Computed values

Formula & Space group & Method & Result \\
\hline
(H3O)Cl & R3m & r²SCAN+rVV10 & density 1.67 g/cm³; energy above competing phases -32 meV/atom; cohesive energy 3.20 eV/atom \\
silver zirconium chloride Ag2ZrCl6 & R-3, No. 148 & r²SCAN+rVV10 & density 3.99 g/cm³; energy above competing phases 10 meV/atom; cohesive energy 3.74 eV/atom \\
Ba2P7I & P2_1/m, No. 11 & r²SCAN+rVV10 & density 3.59 g/cm³; energy above competing phases 119 meV/atom; cohesive energy 3.83 eV/atom \\
intermetallic TmRhAl & Pnma, No. 62 & DFT-r2SCAN & density 9.00 g/cm³; energy above competing phases -47 meV/atom; states at Fermi level 0.53 per eV per atom \\
Ga2Al2SeS5 & Cm, No. 8 & optB86b-vdW & density 3.70 g/cm³; energy above competing phases 56 meV/atom \\
ordered Sn0.5Ge0.5S & P2_1/m, No. 11 & rev-vdW-DF2 & density 4.64 g/cm³; energy above competing phases 15 meV/atom \\
MgGa2Te4 & R-3m & r²SCAN+rVV10 & density 5.24 g/cm³; energy above competing phases 24 meV/atom; cohesive energy 3.10 eV/atom \\
cesium cadmium bromide Cs2CdBr6 & P2/m, No. 10 & r²SCAN+rVV10 & density 4.13 g/cm³; cohesive energy 2.60 eV/atom \\